Formula  Theory  Remark  Reaction energy (electronic) [eV]  Free energy of reaction, ΔG<sub>r</sub>, at 200 °C and a partial pressure of 1 bar for each gas [eV]  Free energy of reaction, ΔG<sub>r</sub>, at 300 °C and a partial pressure of 1 bar for each gas [eV]  Free energy of reaction, ΔG<sub>r</sub>, at 400 °C and a partial pressure of 1 bar for each gas [eV]
the reaction 5 Sc(MeCp)3(g) + 9/2 SiCl4(g) → Sc5Si3(s) + 15 cyclo[C(CH2)CHCHCHCH](g) + 3/2 SiCl2(g) + 15 HCl(g)  optB88-vdW//rev-vdW-DF2  this method missed its lab check, putting depositions too far uphill  44.11  25.47  22.12  18.78